Simulation summary

## orthorhombic La₄Ge₂N (Cmce, #64)
DFT-r2SCAN results
Fermi-level density of states: 0.58 per eV per atom

## monoclinic RuSbO₄ (P2₁/c, #14)
DFT-r2SCAN results
abs(m_spin) on Ru (SOC): 0.57 μB